DFT results

With r2SCAN+U+rVV10, we obtain for La2CuO2(O2)2 (P-1) a shear modulus of 52 GPa and a Young's modulus of 140 GPa.
Calculations on the (210) FeB-type zirconium monogermanide surface with r2SCAN meta-GGA yield a work function of 4.12 eV.